DFT results

Compound, System, Functional, Remark, Shortest interatomic distance from Tl [Å]
an extra Tl atom in organosilicate glass (SiCOH) with CH2 as a quarter of its bridges, "charge +1, mean over cells' lowest sites", r2SCAN meta-GGA, this method missed its lab check; the glass is a bond-switching model, 2.69